Crystal	Symmetry	Case	Method	Remark	Result
Ta2NbCN2	Cm	Hf substituting for Ta (site 2 of 4), 1 in 12	MS-B86bl	doubtful: it includes the strain energy of another functional's geometry	substitution energy E_sub 0.1 eV
RuCuAl2	Fm-3m	(110)-oriented surface, 6.3 Å film	DFT (r2SCAN)	-	surface energy 1.6 J m-2
TaWC2	-	(11-20) slab, about 7 Å thick, with Mo for the outermost Ta	optB88-vdW	-	work function 4.6 eV
LaAlSi2	P-3m1	(11-20) surface, 8.3 Å film	DFT (PBEsol)	-	work function 3.6 eV
Mg2Pd4In3	P-3m1	(11-20)-oriented surface, 9.1 Å film	vdW-DF2	-	work function 4.5 eV
Hf6Fe5Co	Immm	-	MACE-MPA-0 (machine-learned potential)	-	volume 15 Å³/atom
MoRuAl	I4mm	Hg substituting for Al, 1 in 9	DFT (PBEsol)	-	density of states within about 0.4 eV of the Fermi energy 0.543 states/eV per atom
hexagonal Ti3Sn	-	substitutional Mn impurity at the Sn site, 25% Mn	DFT (r2SCAN)	-	spin polarization P close to the Fermi level 1.53 %; cell spin magnetic moment 4.205 Bohr magnetons; maximum local spin moment 4.005 Bohr magnetons
pseudo-scheelite CsO4I	-	(001)-oriented surface, 14.4 Å film	hybrid DFT (HSE06)	-	calculated energy gap 4.9 eV
Y2Ta2C3	C2/m	(001) surface, 5.4 Å film	HSE12s	doubtful: it includes the strain energy of another functional's geometry	surface energy 2.1 J m-2
Ca3IrNi6B2	C2/m	Ga substituting for B, 1 in 6	vdW-DF-cx	-	density of states within about 0.4 eV of the Fermi energy 0.573 states/eV per atom
TaMo10	C2/m	-	EAM (force field)	-	min. optical phonon freq. at Γ (imag. as negative) 133.1 1/cm
Sc3HfTiN4	C2/m	-	DFT (PBEsol)	-	volume 12 Å³/atom
Pt2Cu	Cmcm	(001)-oriented surface, 5.8 Å film	hybrid DFT (HSE06)	doubtful: it includes the strain energy of another functional's geometry	surface energy 2.0 J m-2
Co3Ag2Cu2	I4mm	-	DFT (PBEsol)	-	speed of sound (shear waves, polycrystal) 2.518 km/s; Debye temperature from elastic constants 361.8 K
AgGa2AsSe2	I-4m2	(100)-oriented surface, 4.0 Å film	hybrid DFT (HSE06)	-	electron affinity (EA) 3.9 eV
HfNbSn	I4/mmm	(001)-oriented surface, 7.6 Å film	DFT (r2SCAN)	-	density of states within about 0.2 eV of the Fermi energy 0.574 states/eV per atom
SnGe2	I-4m2	-	DFT (r2SCAN)	-	lattice parameter a 4.225 Å; c 18.00 Å
δ-WN	P-6m2	-	WC	-	density of states within about 0.4 eV of the Fermi energy 0.505 states/eV per atom
ZrSn4S4Se6	P3m1	substitutional P impurity at the Se site (site 4 of 6), 1 in 18	rVV10	-	substitution energy E_sub 1.7 eV
Co2AgAl4	R-3m	(11-20)-oriented surface, 5.6 Å film	MS0	doubtful: it includes the strain energy of another functional's geometry	surface energy 1.5 J m-2
RuRh3	P63/mmc	(0001) surface, 6.5 Å film	rev-vdW-DF2	-	work function 5.6 eV
TiNi3Si4	Pm	neutral Si vacancy (site 4 of 4), 32-atom cell, from the pure elements	DFT (r2SCAN)	-	formation energy 1.3 eV
Ga3Al5P7As	R3m	substitutional B impurity at the Ga site (site 1 of 3), 1 in 9	hybrid DFT (HSE06)	-	calculated maximum gap around the Fermi energy 2.043 eV; calculated HOMO-LUMO gap 2.043 eV